DFT results

Calculations on In4GaSb2P3 (Cm) with PBE+D3(BJ) (remark: doubtful: it includes the strain energy of another functional's geometry) yield a formation energy referenced to the Imm2 phases of In4GaP5 and In4GaSb5 of 43.44 meV/atom.